Computed values

amorphous HfO2 bearing 6.7 fluorine atoms per square nanometer, surface Hf atom (bonded to 4 O and 2 F, and to Cl of the adsorbate; 3.2 Å below the adsorbate-free surface's top heavy atom) beside intact adsorbed HfCl4, coverage 0.84 per nm² | PBEsol ΔSCF on r²SCAN+rVV10 geometries (remark: its lab check passed, but had no case like this; one small patch, and a learned potential made the glass; the surface is metastable, as it has a lower form; a bond of the surface opens; less sure for a transition metal in a compound) | Hf 4f7/2 CLS relative to the substrate component 0.73 eV